Computed values

harmonic transition-state theory on RPBE//rev-vdW-DF2 gives N2O* → N2* + O* on Ru(0001) with 1.9 nm⁻² of preadsorbed 1,3-cyclohexadiene (1.59 nm² cell, chd: 1,3-cyclohexadiene) a log10 of the forward rate constant in s⁻¹ (200 °C) of 11.3, a log10 of the forward rate constant in s⁻¹ (300 °C) of 11.6, a log10 of the forward rate constant in s⁻¹ (400 °C) of 11.9, a log10 of the backward rate constant in s⁻¹ (300 °C, per site at unit coverages) of -13.2 and a log10 of the reaction probability per collision from the gas (300 °C, if the layer doesn't block it) of -1.7.